Simulation summary

1. amorphous SiO2 with 4.1 OH/nm², H2O adsorbed on a full inhibitor layer of (dimethylamino)trimethylsilane (bound by SiMe3(NMe2) + H* → SiC3H9* + C2H7N; 2.8 per nm²), A = 1.45 nm², P = 10 Pa: transition-state theory on optB88-vdW//r2SCAN+rVV10 (remark: r2SCAN+rVV10 missed its lab check on layers' densities and losses; one patch of a glass that a learned potential made; the slab has a lower form) log10 of the equilibrium fractional coverage by the intact molecule at 250 °C, ignoring reactions -6.2
2. clean ruthenium (0001) surface, methoxo(methyl)bis(methylcyclopentadienyl)hafnium adsorbed on a full inhibitor layer of trimethoxy(propyl)silane (bound by Si(nPr)(OMe)3 → SiC6H15O3* + ½ H2; 1.9 per nm²), less one molecule per cell,, A = 1.57 nm², P = 10 Pa: transition-state theory on optB88-vdW//r2SCAN+rVV10 (remark: not checked against measurements; with estimated vibrations) log10 of the equilibrium fractional coverage by the intact molecule at 250 °C, ignoring reactions -0.7